| Compound | Case | Functional | Remark | Result |
|---|---|---|---|---|
| densified SiO₂ glass | one Cl2 molecule, at one cell's bottleneck, in a ring of 9 Si and 9 O atoms, centred 1.83 Å from the nearest atom of the undisturbed glass, closest contact Cl to O 2.48 Å | transition-state theory on r²SCAN+rVV10 | not checked against measurements; the glass is a bond-switching model; for the intact gas, which may also react with the glass; uncertain by an order of magnitude or more; a real film may be far more permeable | common logarithm of that cell's permeation coefficient in mol/(m s Pa) for a dilute gas at 25 °C -82.0; common logarithm of that cell's permeation coefficient in mol/(m s Pa) for a dilute gas at 200 °C -57.9; common logarithm of that cell's permeation coefficient in mol/(m s Pa) for a dilute gas at 400 °C -45.6; common logarithm of that cell's permeation coefficient in mol/(m s Pa) for a dilute gas at 900 °C -33.1 |
| non-crystalline silicon oxycarbide containing 9 atom % C but no H (simulation cell Si₄₂C₁₀O₆₄) | one HF molecule | transition-state theory on rev-vdW-DF2 on r²SCAN+rVV10 geometries | not checked against measurements; the glass is a bond-switching model; for the intact gas, which may also react with the glass; uncertain by an order of magnitude or more; a real film may be far more permeable; in some cells a lower path may be missing, or one of the path's saddles is unconfirmed, so the barrier may be too low | log10 permeability in mol/(m s Pa) at 200 °C (dilute-gas limit, median of 5 cells) -14.6; log10 permeability in mol/(m s Pa) at 400 °C (dilute-gas limit, median of 5 cells) -14.7; log10 permeability in mol/(m s Pa) at 900 °C (dilute-gas limit, median of 5 cells) -14.7 |
| Si₂₇C₁₈O₄₅H₅₄ model of organosilicate glass (SiCOH) with a methyl-to-silicon ratio of 2:3 | one Cl2 molecule | transition-state theory on rev-vdW-DF2 on r²SCAN+rVV10 geometries | not checked against measurements; the glass is a bond-switching model; for the intact gas, which may also react with the glass; uncertain by an order of magnitude or more; a real film may be far more permeable; in some cells a lower path may be missing, or the top is approximate, as no saddle converged, or what the saddle joins is unconfirmed | log10 permeability in mol/(m s Pa) at 200 °C (dilute-gas limit, median of 5 cells) -20.5; log10 permeability in mol/(m s Pa) at 400 °C (dilute-gas limit, median of 5 cells) -19.0 |